{"formula": "TiOBr₂", "sg": "Imm2", "xc": "r2SCAN", "magnetic moment [μB per atom]": 0.0}
{"formula": "PbFCl-type CaBrF", "sg": "P4/nmm", "xc": "r2SCAN+rVV10", "magnetic moment [μB per atom]": 0.0}
{"formula": "vanadium oxide (V₂O₅)", "sg": "Cc", "xc": "r2SCAN+rVV10", "magnetic moment [μB per atom]": 0.0}
{"formula": "palladium phosphide (PdP)", "sg": "P6₃/mmc", "xc": "r2SCAN", "magnetic moment [μB per atom]": 0.0}
{"formula": "strontium sulfide (SrS₃)", "sg": "P4̄2₁m", "xc": "HSE06", "magnetic moment [μB per atom]": 0.0}
{"formula": "NbO₂(OCN)", "sg": "Pc", "xc": "rev-vdW-DF2", "magnetic moment [μB per atom]": 0.0}
{"formula": "lanthanum iodide (LaI₂)", "sg": "I4/mmm", "xc": "r2SCAN", "magnetic moment [μB per atom]": 0.0}
{"formula": "alpha-YSF", "xc": "r2SCAN", "magnetic moment [μB per atom]": 0.0}
{"formula": "CsKLiGaF₆", "sg": "R3̄m", "xc": "r2SCAN", "magnetic moment [μB per atom]": 0.0}
{"formula": "YZrSe2", "sg": "R-3m", "xc": "PBEsol", "magnetic moment [μB per atom]": 0.0}
{"formula": "potassium strontium niobium oxide (KSrNb₂O₆)", "sg": "Fm3̄m", "xc": "r2SCAN", "magnetic moment [μB per atom]": 0.0}
{"formula": "intermetallic ThCoAl", "sg": "P6̄2m", "xc": "r2SCAN", "magnetic moment [μB per atom]": 0.0}